Simulation summary

Within DFT-PBEsol, perovskite BaTiO3 ((001) film at 0% biaxial strain, space group R3m, pseudocubic axes a ≤ b, single domain at 0 K and fixed strain) (remark: the same calculation in r2SCAN+rVV10 missed its lab check; the cell is polar, so this may be a frozen ferroelectric's response) is found to have an out-of-plane εr between E = −1 and +1 MV/cm of 64.9, an electric-field-induced polarisation at 1 MV/cm along the stiffer of the two film-normal directions of 4.15 μC/cm² and an energy-storage density W at 1 MV/cm normal to the film in the stiffer sense of 1.96 J/cm³.
Within DFT (r2SCAN), an O atom (bonded to 4 In; 3.13 Å from the defect) at an O vacancy holding one H (charge +1; as H on metal; the missing O was bonded to 4 In and 1 Zn; nearest metals Zn at 1.9 Å, In at 2.4 Å, In at 2.6 Å, In at 2.8 Å and In at 2.8 Å) in non-crystalline In-Zn oxide of metal composition In:Zn = 5:1 (remark: such values missed their lab check; a learned potential made the glass) is found to have a C_Q(¹⁷O) of 1.36 MHz and an asymmetry parameter η of the electric field gradient tensor of 0.71.